{"compound": "surface obtained by adding 4.8 Cl atoms per nm² to bare Al(111)", "system": "recoil ejection of AlCl from the surface, kick along the outward normal to the group fragment of 1 Al and 1 Cl as a whole with ligands that it shared with its neighbours, which has 9 Al-Al and 1 Cl-Al bonds to the surface and whose Al lies 5.60 Å below the highest atom, 0.83 nm² cell at 0 K, one trajectory after a recoil of 5.005 eV, the departing fragment being the kicked atoms with any ligands that hung on them, less any that have broken away", "method": "r2SCAN molecular dynamics", "force pulling the departing fragment back (at 14.52 fs) [eV/Å]": 1.73, "force pulling the departing fragment back (at 29.34 fs) [eV/Å]": 2.70, "force pulling the departing fragment back (at 45.73 fs) [eV/Å]": 2.83, "force pulling the departing fragment back (at 70.41 fs) [eV/Å]": 1.49, "force pulling the departing fragment back (at 107.65 fs) [eV/Å]": 0.99, "force pulling the departing fragment back (at 205.04 fs) [eV/Å]": -1.68}
{"compound": "H2O impurity (one molecule, intact or as two OH) in amorphous 1:1:2 In-Ga-Zn oxide", "system": "at a site beside a void where it rests at charge 0 as two hydroxyls, with O bonded to Zn at 2.06 Å, Zn at 2.08 Å, In at 2.18 Å, and O bonded to Ga at 1.90 Å, Zn at 2.07 Å", "method": "HISS", "remark": "a learned potential made the glass; not checked against measurements, and a related check on crystals missed; one site in one model; includes a lasting rearrangement of the glass", "energy as two hydroxyls less that as the whole molecule [eV]": -0.54}
{"compound": "gaseous ZnCl(NSi2H6)", "system": "name: chloro(disilylamido)zinc", "method": "G0W0@ωB97X-D3(BJ)//ωB97X-D3(BJ)", "remark": "not checked against measurements", "binding energy of occupied level 8 (counted from the highest, with levels of like energy grouped) [eV]": 13.5, "binding energy of occupied level 9 (counted from the highest, with levels of like energy grouped) [eV]": 13.6, "binding energy of occupied level 10 (counted from the highest, with levels of like energy grouped) [eV]": 14.3, "binding energy of occupied level 11 (counted from the highest, with levels of like energy grouped) [eV]": 17.0, "binding energy of occupied level 12 (counted from the highest, with levels of like energy grouped) [eV]": 18.1, "binding energy of occupied level 13 (counted from the highest, with levels of like energy grouped) [eV]": 18.4}
{"compound": "one boron atom introduced into the amorphous WN structure", "system": "in one cell, at the highest saddle of the easiest endless path, with nearby atoms N 1.43, W 2.11, W 2.43, W 2.55, W 2.59, W 2.69 Å away", "method": "r²SCAN", "remark": "a learned potential made the glass", "Bader charge of B [e]": 0.74, "rough partial volume of B [Å³]": 5.6, "largest displacement of a host atom (one of W) [Å]": 0.32}
{"compound": "orthorhombic Pmc2₁ MgZnO2 with In at 2.6×10²¹ cm⁻³ on 12.5% of Mg sites", "system": "ordered alloy, periodic array of neutral dopants, at the undoped r2SCAN lattice, no spin-orbit coupling", "method": "LAK on r2SCAN geometries", "remark": "the same calculation in HSE06 missed its lab check", "rise of the absorption edge (undoped host with as many electrons in rigid bands) [eV]": 1.577, "optical effective mass (undoped host with as many electrons in rigid bands) [m_e]": 0.596, "unscreened plasma energy (undoped host with as many electrons in rigid bands) [eV]": 2.47}
{"compound": "antipolar orthorhombic (Pbca) HfO2 with Y on 6.25% of the cation sites and compensating vacancies on 1.56% of the O sites", "system": "clamped to the polar phase's (111) plane at +2% biaxial strain, in its own lowest orientation, one quasi-random Hf30Y2O63 cell", "method": "r2SCAN+rVV10", "remark": "not checked against measurements", "energy relative to the polar Pca21 film [meV per formula unit]": -10.0}
{"compound": "reaction HfCp2Cl2* → HfCp2Cl* + Cl* on Si-terminated HfSi(210) (axes b < c < a)", "method": "rev-vdW-DF2", "remark": "this method puts whole depositions too far uphill", "reaction energy (each species adsorbed separately) [eV]": 0.03}
{"compound": "amorphous InZnO_x (In/Zn = 5/1)", "system": "O atom (neighbours In at 2.09 Å (which has 5 O), In at 2.11 Å (5 O), In at 2.35 Å (6 O), In at 2.39 Å (6 O)), defect-free, quenched sample 2, 1 eV broadening, energy scale calibrated to ZnO's measured peak", "method": "r2SCAN with half a core hole", "remark": "not checked against measurements; a learned potential made the glass", "peak cross-section of the O K-edge absorption (1st of 2 peaks) [Mb]": 1.22, "peak cross-section of the O K-edge absorption (2nd of 2 peaks) [Mb]": 1.19}